Calculated properties

Crystal & Space group & System & Functional & Remark & Result \\
\hline
adsorbed CH2CCN → adsorbed CH2CC + adsorbed N on θ-CuAl2(101) with Al/Cu termination & - & - & harmonic transition-state theory on optB88-vdW//rev-vdW-DF2 & the same calculation in rev-vdW-DF2 missed its lab check on barriers; the surface itself rearranges & log10(k_rev/s⁻¹) at 300 °C, per site at unit coverages -1.3 \\
SiH2I2 + (CH3)2NNH2 → SiHI2NHN(CH3)2 + H2 (gas-phase protonolysis) & - & - & transition-state theory with Eckart tunneling on CCSD(T)//ωB97X-D3(BJ) & the same calculation in ωB97M-V missed its lab check on rates; its basis overbinds saddles with such heavy atoms, so the barrier is probably too low & log₁₀ of the rate coefficient in cm³ molecule⁻¹ s⁻¹ at 100 °C in the high-pressure limit -34.7; log₁₀ of the rate coefficient in cm³ molecule⁻¹ s⁻¹ at 200 °C in the high-pressure limit -30.9; log₁₀ of the rate coefficient in cm³ molecule⁻¹ s⁻¹ at 300 °C in the high-pressure limit -28.3; log₁₀ of the rate coefficient in cm³ molecule⁻¹ s⁻¹ at 400 °C in the high-pressure limit -26.4 \\
AuAl2 & Fm-3m & B migration by the interstitial mechanism, at rest B takes a site of Au and pushes that atom out & r2SCAN + harmonic transition-state theory & not checked against measurements; the lowest interstitial has a host atom off its site, which may take a high barrier to reach; the barrier differs much at the rougher settings that chose the path; most of the impurity would be trapped at vacancies, so a measured diffusivity would be lower & log10 diffusivity (m²/s, T = 100 °C) -13.9; log10 diffusivity (m²/s, T = 400 °C) -10.4; log10 diffusivity (m²/s, T = 800 °C) -8.9; activation energy for diffusion from the Arrhenius slope at 400 °C 0.56 eV; log₁₀ of the diffusivity prefactor in m²/s at 400 °C -6.2 \\
aluminum nitride (AlN) & - & Sb(N) defect, charge +2, spin 1, about Cs symmetry, nucleus: Al with 3 N at 1.85 to 1.86 Å and 1 Sb at 2.44 Å, 2.44 Å from the atom with the most spin & r2SCAN on HSE06 geometries & - & quadrupole coupling constant CQ(²⁷Al) 10.5 MHz; net spin within the atom's Voronoi cell 0.029 electrons \\
InGaZnO4 quenched into the amorphous state at 3 K ps⁻¹ & - & Zn atom (neighbours O at 2.02, 2.04, 2.14 and 2.38 Å; H at 1.65 Å; nearest metal Ga at 2.82 Å; 1.65 Å from the defect) at an O vacancy with one H 2.3 Å away (charge -1; as H on metal; the missing O was bonded to 2 In and 1 Ga; the metals nearest to the vacant site are Ga at 1.4 Å, In at 1.8 Å, In at 2.2 Å, Ga at 3.3 Å and Zn at 3.5 Å) & LAK on r2SCAN geometries & such values missed their lab check; a learned potential made the glass; metals trap two of the electrons, and in HSE06 such forms are almost never as stable as charge +1; the sign means little, as η is near 1 & ⁶⁷Zn C_Q -18.0 MHz; quadrupole asymmetry parameter η 0.94 \\
h-boron nitride & P63/mmc, no. 194 & Al(B)–Be(B), at the measured lattice, charge 0, spin 1/2, about C1 symmetry, nucleus: N with 1 B at 1.41 Å, 1 Be at 1.59 Å and 1 Al at 1.79 Å, with the most spin & r2SCAN on HSE06 geometries & in a test radical the isotropic part was over 25% off the all-electron value & ¹⁴N isotropic hyperfine coupling constant 38.1 MHz; nitrogen-14 anisotropic hyperfine parameter (A∥ − a)/2 33.1 MHz \\
wurtzite ZnO & P63mc & Ag on Zn's site next to N on O's site, charge +3, spin 1/2, about Cs symmetry, nucleus: Zn with 3 O at 1.89 to 1.90 Å, 2.55 Å from the atom with the most spin & PBEsol on HSE06 geometries & the isotropic part lacks core polarization & a_iso(⁶⁷Zn) -0.64 MHz; axial hyperfine parameter b(⁶⁷Zn) (where A∥ = a + 2b) 0.26 MHz \\
the reaction Al(CH2CHCH2)I2* → Al(CH2CHCH2)I* + I* on Al-terminated NiAl(100) & - & - & optB88-vdW//rev-vdW-DF2 & the same calculation in rev-vdW-DF2 missed its lab check & activation energy (Ea) relative to the adsorbed reactant state 0.10 eV; Ea,app (from the gas-phase reactant) -3.73 eV \\
AlH3(N(CH3)3) adsorbed on Al-terminated Al3Ti(110) precovered with 10.0 Cl per nm² & - & 1.4 nm² cell & RPBE//rev-vdW-DF2 & the same calculation in rev-vdW-DF2 missed its lab check on clean surfaces; the surface itself rearranges; an adsorbed state may be short-lived; it may split as it lands; the layer has a lower arrangement that the search missed; may include a further rebuilding of the surface & adsorption energy (negative values indicate binding) 0.23 eV; weakening of adsorption relative to the clean surface (positive if weaker) 0.86 eV \\
product complex of the gas-phase protonolysis Sc(N(CH3)2)3 + HI → Sc(N(CH3)2)2I + HN(CH3)2 & - & singlet & ωB97M-V//ωB97X-D3(BJ) & not checked against measurements & ΔH_298 with respect to the isolated reactants -259.6 kJ/mol \\
an extra Ga atom in amorphous SiO2 with one OH group to six Si & - & charge 0, mean over cells' lowest sites & HSE06 on r2SCAN geometries & not checked against measurements; the glass is a bond-switching model & formation energy with μ_Ga set to the energy of an isolated Ga atom -0.66 eV \\
BaF2(111) & - & top Ba atom (originally bonded to 7 F) carrying 2 NMe2 (the surface has 2 F fewer), 1.48 nm² cell & r2SCAN+rVV10 & - & Bader net atomic charge (NAC) of Ba 1.66 e; total ligand charge by Bader partitioning -1.59 e; Ba atom outward displacement 0.02 Å; shortest bond length between the Ba atom and the surface 2.63 Å; no. of Ba-surface bonds left 5 \\
MoO(PhEt) adsorbed on Mo(321) precovered with 13.2 O per nm² & - & 1.67 nm² cell, PhEt: ethylbenzene & optB88-vdW//rev-vdW-DF2 & the same calculation in rev-vdW-DF2 missed its lab check on clean surfaces; the layer has a lower arrangement that the search missed & formation energy relative to Mo(s), CH4(g), H2O(g) and H2(g) 4.23 eV \\
H at an interstitial site in amorphous In-Hf-Zn oxide (In:Hf:Zn = 3:1:2 at. ratio) & - & - & HSE06 hybrid DFT & a learned potential made the glass; the activation energy is too high, to judge by measurements on In-Ga-Zn oxides & sample-to-sample standard deviation of the long-range migration barrier out of the deepest site, charge state +1 0.20 eV \\
a-GaZnO (Ga:Zn = 2:1) & - & H atom (neighbours Zn at 1.63 Å (which has 3 O), Ga at 1.87 Å (4 O); nearest O at 2.45 and 2.45 Å) at interstitial H (charge -1; as H on metal; nearest metals Zn at 1.6 Å, Ga at 1.9 Å, Ga at 2.9 Å, Ga at 2.9 Å and Ga at 3.0 Å) & r2SCAN meta-GGA & such values missed their lab check, which had only other elements; a learned potential made the glass; usually not the lowest form at this charge; the sign means little, as η is near 1 & ²H C_Q 0.043 MHz; quadrupole asymmetry parameter η 0.89 \\
HZO (HfZrO4) & P21, no. 4 & Ba(Zr) defect, an ordered alloy & DD-RSH-CAM & this charge state isn't settled & shortest Ba–O separation, defect charge -2 2.31 Å; off-center displacement of Ba (charge state -2) 0.16 Å \\